Computed values

InFeRh2(221) slab [Fm-3m] by r2SCAN → surface energy per unit area 1.9 J m-2